Calculated properties

the reaction MoO2I2* → MoO2I* + I* on Mo(110) precovered with 10.7 NH per nm², 1.12 nm² cell | rev-vdW-DF2 (remark: the layer rearranges into a higher form than its reference, and a lower one may exist) | transition-state Mo–I bond length for the bond being broken: 4.36 Å | modulus of the imaginary harmonic frequency of the transition structure on a rigid slab: 20 cm⁻¹ | net Bader charge of the adsorbate at the transition state: -1.76 e | ZPE difference between transition state and initial state: -0.03 eV